Calculated properties

Crystal	Space group	System	Theory	Remark	Result
SiH2Cl2 on the clean rutile GeO2(110) surface	-	molecularly adsorbed at 0.93 per nm²	rev-vdW-DF2//r²SCAN+rVV10	not checked against measurements; depends on the slab's thickness; at best metastable, as a reacted form is lower in r2SCAN+rVV10	E_ad (negative values indicate attraction to the surface) -0.69 eV
the reaction CH3CH(CH3)O* → CH3CH(CH2)O* + H* on Si/Ti-terminated C54-TiSi2(131) (axes a < b < c)	-	-	harmonic transition-state theory on optB88-vdW//rev-vdW-DF2	the same calculation in rev-vdW-DF2 missed its lab check on barriers	log10 k_f(200 °C) in s⁻¹ -0.8; log10 k_f(300 °C) in s⁻¹ 1.4; log10 k_f(400 °C) in s⁻¹ 2.9; 300 °C reverse rate constant per site at unit coverages, log10(k/s⁻¹) 3.8
tungsten carbide (WC)	P-6m2	diffusion of interstitial P, resting state: P_C + kicked-out C	r²SCAN+rVV10 on rescaled r²SCAN geometries	not checked against measurements; the small cell strains the interstitial, raising its energy; the small cell strains the saddle, raising its energy; the barrier within one plane is at rougher settings; one hop wasn't confirmed by a DFT saddle, so a barrier may be higher	activation energy for migration in the (001) plane neglecting zero-point energy 2.24 eV; activation energy for migration in the (001) plane including r2SCAN zero-point energy 2.22 eV
pristine InAs(110)	-	surface As atom (bonded to 3 In, and to Al of the adsorbate; 0.2 Å below the adsorbate-free surface's top heavy atom; one of 2 alike) beside the adsorbed product of the step AlMe3 → AlMe2* + Me*, adsorbed at a surface density of 0.64 × 10¹⁴ per cm²	r²SCAN ΔSCF on r²SCAN+rVV10 geometries	its lab check passed, but had no case like this; its calibration, in a metal, may not carry over; the product may have lower forms	As 3d5/2 binding energy (referenced to the vacuum level of the adsorbate-free surface, calibrated to one measured line) 45.31 eV
β-Si3N4(0001) with 6.0 NH2/nm² and 6.0 NH/nm²	-	band of the Si-N stretch of NH2 bonded to Ru and Si (one mode per cell) at the reacting site after the step Ru(chd)(CO)3 → Ru(chd)(CO)2* + CO (chd = 1,3-cyclohexadiene), lateral cell size 1.5 nm²	r²SCAN+rVV10	such values missed their lab check in r2SCAN+rVV10; the product may have lower forms	ν̃_harm 775 cm-1
orthorhombic (Pca2_1) ZrO2(001) ferroelectric capacitor with Mo(110) electrodes at zero bias	-	8 cation planes thick, bcc Mo strained to fit the film, abrupt single-domain model, polarization counted from cubic fluorite, with 1/2 N added for each outermost cation at its top interface, polarized away from the top interface	RPBE on r²SCAN+rVV10 geometries	not checked against measurements	E_z in the film (+z along the out-of-plane polarization) -0.3 MV/cm
beta-gallium oxide	C2/m	Br at the O position, charge +2, spin 1/2, on the O site with 3 Ga at a mean 1.91 Å, about C1 symmetry, nucleus: Ga with 6 O at 1.90 to 2.08 Å, 2.08 Å from the atom with the most spin	DD-PBE0 on HSE06 geometries	this charge is never the stable one; the isotropic part lacks core polarization	isotropic hf interaction constant a of ⁶⁹Ga -31.9 MHz; dipolar hyperfine coupling T(⁶⁹Ga) (A∥ = A_iso + 2T) -0.66 MHz
gas-phase oxidative-addition pathway from IrCl(CO)2 + CH3OH to IrH(CH3O)Cl(CO)2	-	-	CCSD(T)//ωB97X-D3(BJ)	the same calculation in ωB97M-V missed its lab check on activation energies; its basis overbinds saddles with such heavy atoms, so the barrier is probably too low	ΔH‡(298 K) relative to separated reactants on the singlet surface 32.6 kJ mol⁻¹
amorphous indium gallium oxide with an atomic In:Ga ratio of 2:1	-	O atom (bonded to 2 In and 1 Ga; to 3 In and 1 Ga without the defect; 2.71 Å from the defect) at an O vacancy holding one H (charge +1; as H on metal; the missing O was bonded to 2 In and 1 Ga; nearest metals In at 1.9 Å, Ga at 2.0 Å, In at 2.5 Å, In at 3.4 Å and In at 3.4 Å)	r²SCAN	such values missed their lab check; a learned potential made the glass	nuclear quadrupole coupling constant C_Q of ¹⁷O 5.26 MHz; quadrupolar asymmetry 0.03
the reaction Si3H8* → SiH3SiH2* + SiH3* on Si-terminated tetragonal MoSi2(112) precovered with 6.5 Br per nm²	-	1.24 nm² cell	optB88-vdW//rev-vdW-DF2	the same calculation in rev-vdW-DF2 missed its lab check on clean surfaces' barriers; the surface itself rearranges; the layer rearranges into a higher form than its reference, and a lower one may exist; the layer has a lower arrangement that the search missed; the barrier may be too high, as the path starts above the reactants' lowest state	E_a of the reverse step, with the products adsorbed apart as the reference 1.80 eV
HfS2 (P-3m1) with P on 2.08% of the S sites (6.2×10²⁰ cm⁻³)	-	layered bulk crystal, periodic neutral dopants, pristine r2SCAN+rVV10 cell, no SOC	r²SCAN on r²SCAN+rVV10 geometries	not checked against measurements	ΔE_CBM (doped minus undoped, host cores aligned) 0.022 eV; remaining spectral weight at the bottom of the conduction band 99 %; proportion of the CBM wavefunction residing on P 0.3 %; spin splitting at the bottom of the conduction band (E_minority − E_majority) 0.012 eV
monoclinic hafnium oxide	-	Sr at the Hf position complexed with Nb at the Hf position, charge -2, spin 1/2, about C1 symmetry, nucleus: Nb with 7 O at 1.93 to 2.32 Å, part of the defect and with the most spin	PBEsol on HSE06 geometries	transition-metal guests' couplings missed their lab check; much of the isotropic part may be the PAW potential's error; the PAW potential put a test molecule's isotropic part far off; the orbital term is left out, and may be large	⁹³Nb isotropic hyperfine coupling constant -145 MHz
zinc-blende gallium phosphide	F-43m	Ta at the Ga position, charge 0, spin 1, about Td symmetry, nucleus: P with 4 Ga at 2.35 to 2.36 Å, 5.96 Å from the atom with the most spin, mean of 12 alike	HSE	the isotropic part lacks core polarization	isotropic component of the phosphorus-31 hyperfine tensor 5.37 MHz; anisotropic part of the ³¹P hyperfine tensor, (A∥ − a_iso)/2 0.67 MHz
monoclinic ZrO2 (P21/c) alloyed with Sc and W at 12.5% and 6.25% of the metal sites, respectively	-	stress-free, Zr26Sc4W2O64 SQS supercell, one configuration	GGA-PBEsol	not checked against measurements	smallest of the three pseudocubic lattice parameters 5.104 Å; b_pc (a_pc ≤ b_pc ≤ c_pc) 5.190 Å; pseudocubic long-axis length 5.269 Å
ZrO2:N,H in the polar Pca21 orthorhombic phase, 1.56% N and 1.56% H anion-site substitution	-	Zr32O62NH supercell, cell shape and volume relaxed to zero stress	r²SCAN	not checked against measurements	one third of the trace of the optical dielectric tensor 5.11
homogeneous gas-phase reaction in which Si(CH3)3(N(CH3)2) exchanges a ligand with GeH4 to yield SiH(CH3)2(N(CH3)2) and GeH3CH3	-	-	ωB97X-D3(BJ)	-	length of the newly formed Si–H bond in the first product 1.49 Å; first-product Mayer bond order for the newly created Si–H bond 0.94; Hirshfeld stockholder charge on the first product's silicon atom 0.39 e; Ge-C distance (new bond, second product) 1.95 Å; Mayer bond order of the second product's new germanium–carbon bond 1.06; net charge on Ge in the second product from Hirshfeld population analysis 0.28 e
wurtzite GaN	P63mc	interstitial Ir, charge 0, spin 1/2, about Cs symmetry, nucleus: Ga with 4 N at 1.91 to 2.06 Å and 1 Ir at 2.43 Å, 2.43 Å from the atom with the most spin, mean of 2 alike	DD-PBE0 on HSE06 geometries	the sign means little, as η is near 1	e²qQ/h for ⁶⁹Ga 26.7 MHz
the gas-phase protolysis SiH(N(CH3)2)3 + CH3OH → Si(N(CH3)2)3(OCH3) + H2	-	-	transition-state theory with Eckart tunneling on r²SCAN-D4//ωB97X-D3(BJ)	the same calculation in ωB97M-V missed its lab check on rates	log10 k_HPL at 100 °C (k in cm³/molecule/s) -31.3; log10 k_HPL at 200 °C (k in cm³/molecule/s) -27.9; log10 k_HPL at 300 °C (k in cm³/molecule/s) -25.6; log10 k_HPL at 400 °C (k in cm³/molecule/s) -24.0
niobium nitride (NbN)	P-6m2	vacancy-assisted Zn migration, substituting for Nb, as a complex with a vacant Nb site	r²SCAN	-	Bader charge of Zn in the lowest-energy configuration 0.97 e; magnetic moment of Zn in the lowest-energy state 0.05 μ_B; relaxation volume in the lowest-energy state -5.8 Å3; shortest Zn-N distance in the lowest-energy state 2.21 Å; shortest Zn-Nb distance in the lowest-energy state 2.76 Å
hydrogen transfer from cyclo[C(CH2)CHCCHCH]* to the Al-terminated D0_23-ZrAl3(110) surface, giving cyclo[C(CH2)CCCHCH]* + H*	-	-	rev-vdW-DF2	this method missed its lab check	E_a from the adsorbed reactant 0.82 eV
O-vacancy defect near the interface between Al2O3 and Ge(001)	-	0.4 Å into the amorphous Al2O3 film, measured from interface 1 (top (001) surface of Ge in contact with Al2O3), mixed-coordination site (1 Al, 2 Ge)	TASK	one site in one model; includes a wider rearrangement of the stack; the carrier is trapped on other atoms nearby; its rebonding leaves an atom further out short of a bond; not converged with the cell's size; the same calculation in HSE06 missed its lab check	effective correlation energy U for defect charge q = -1 -0.81 eV
interstitial Ga near the interface of amorphous SiO2 on amorphous InGaZnO4 (model 2)	-	depth of 2.3 Å in amorphous SiO2 from interface 2, 4 O neighbor(s) in charge state +3, 1 O neighbor(s) in charge state +1	HSE	one site in one model; its depth differs with its charge; this method missed its lab check	isotropic part of the 69Ga hyperfine tensor at the atom with the largest spin, charge state +2 6110.0 MHz
ferroelectric orthorhombic zirconia	-	Au at the Zr position	DD-RSH-CAM	-	ZPL energy for electron capture by the -1 charge state 3.25 eV; relaxation energy for electron capture in charge state -1 1.45 eV; mean energy of the phonons coupled to electron capture by a center of charge -1 73 meV; lower-bound estimate of the Huang–Rhys parameter S for electron trapping in charge state -1 19.9; classical electron capture barrier ΔE_b (initial charge -1) 0.56 eV; emission peak energy for radiative electron capture in charge state -1 1.80 eV
InMe3 adsorbed on bare diamond(100), with symmetric dimers (2×1)	-	coverage 0.99 per nm², reacted: split into InCH3 (on C) and 2 × CH3 (on C), 2 In-C bonds opened	r²SCAN+rVV10	this method missed its lab check	reactive adsorption energy relative to the gas-phase molecule (negative = exothermic) -6.09 eV
the gas-phase dissociative electron attachment e⁻ + B(NH2)(NHtBu)2 → B(NHtBu)2⁻ + NH2	-	-	B2GP-PLYP-D3(BJ)//ωB97X-D3(BJ)	not checked against measurements	E_th (thermochemical, 0 K) 4.98 eV
Mo vacancy near the interface of amorphous HfO2 on monolayer MoS2	-	3.1 Å into the 2D MoS2 monolayer from interface 2, 6 S nearest neighbours	HISS	one site in one model; a metastable level in HSE06; the carrier is trapped on other atoms nearby; the same calculation in HSE06 missed its lab check	ε(0/-1) − E_VBM (monolayer MoS2) 0.94 eV
isolated SnO2(100) slab of 3 cation planes built from the α-PbO2-like Pbcn phase	-	indices in the a, b, c = 4.7, 5.7, 5.2 Å setting, adsorbate-free	r²SCAN+rVV10	not checked against measurements	average metal–oxygen bond distance for surface O bonded to 2 cations 1.98 Å; mean QTAIM charge of surface O with 2 nearest-neighbour cations -1.15 e; average metal–oxygen bond distance for surface O bonded to 3 cations 2.06 Å; mean QTAIM charge of surface O with 3 nearest-neighbour cations -1.29 e
cristobalite-like GeSe2	I-42d	Cu on Ge's site	HSE	a charge may not be stable; a further charge may be stable; this method missed its lab check	upper limit of the stable charge-state range 3 e; q_min (lowest stable charge state) -3 e
reaction CH3OH* → CH3* + OH* on Ru(10-15) precovered with 2.4 Me-amd per nm²	-	1.69 nm² cell, Me-amd: N,N'-dimethylacetamidinate	RPBE//rev-vdW-DF2	the reactant is unbound in this method, so this means little	E_a from the adsorbed reactant 1.33 eV
amorphous indium zinc oxide with an atomic In:Zn ratio of 5:1	-	O atom (bonded to 3 In and 1 Zn; 3.34 Å from the defect) at interstitial H (charge -1; as a hydroxyl; nearest metals Zn at 2.5 Å, Zn at 2.7 Å, In at 2.8 Å, In at 2.8 Å and In at 2.9 Å)	LAK on r²SCAN geometries	such values missed their lab check; a learned potential made the glass; it may ionize in a larger cell; metals trap two of the electrons, and in HSE06 such forms are almost never as stable as charge +1	nuclear quadrupole coupling constant C_Q of ¹⁷O 2.24 MHz
isolated Ta adatom at the B-type step (triangular microfacet) on Re(0001)	-	-	RPBE	the same calculation in r2SCAN+rVV10 missed its lab check on barriers	terrace migration energy for hopping, upper terrace 0.261 eV; E_a for hopping along the step foot 0.338 eV; interlayer hopping barrier E_a, upper step edge → lower terrace 1.491 eV; saddle-point energy for hopping down the step relative to the terrace-diffusion saddle point 1.258 eV; activation energy for step descent via the exchange mechanism, starting at the upper edge 0.914 eV; Ehrlich-Schwoebel (ES) barrier, exchange mechanism, as descent saddle minus terrace saddle 0.680 eV
a single O adatom on bare anatase TiO2(101)	-	-	transition-state theory on r²SCAN+rVV10	this method missed its lab check on barriers	k_hop,2 per path, second-easiest direction (T = 25 °C) 2.1e-13 s⁻¹; k_hop,2 per path, second-easiest direction (T = 100 °C) 3.2e-08 s⁻¹; k_hop,2 per path, second-easiest direction (T = 250 °C) 0.026 s⁻¹; k_hop,2 per path, second-easiest direction (T = 400 °C) 51 s⁻¹